Crystal; Method; Result
Be-doped Ag Σ5(210) GB (2 dopant atoms); VASP (PBEsol); "boundary energy -0.106 J/m²; work of separation 2.42 J/m²; boundary expansion 0.552 Å"
Cu Σ5(210) with B and Nb; DFT (PBE); "boundary energy -0.928 J/m²; work of separation 2.98 J/m²; segregation energy of the least bound solute -2.06 eV; boundary expansion 0.951 Å"
Pd Σ5(310) with P; our DFT code (PBE); "boundary energy -0.104 J/m²; segregation energy -1.54 eV per solute; segregation energy of the least bound solute -1.54 eV; boundary expansion 0.694 Å"
Cu Σ5(310) with Hf; our DFT code (PBE); "boundary energy -0.244 J/m²; segregation energy -1.47 eV per solute; embrittling potency -1.34 eV per solute; segregation energy of the least bound solute -1.47 eV"
Fe Σ3(112) with two B; VASP (PBEsol); "boundary energy -1.16 J/m²; segregation energy -1.02 eV per solute; boundary expansion 0.594 Å"
Al Σ5(310) with C and Mg; VASP (PBEsol); "boundary energy 0.169 J/m²; work of separation 1.74 J/m²; boundary expansion 1.32 Å"
Σ5(310) boundary in tungsten decorated with boron and nitrogen; our DFT code (PBE); "boundary energy -1.22 J/m²; embrittling potency 0.268 eV per solute; boundary expansion 0.541 Å"
Σ5(310) boundary in aluminum decorated with calcium and hydrogen; our DFT code (PBE); "boundary energy -0.712 J/m²; segregation energy -0.965 eV per solute; boundary expansion 1.43 Å"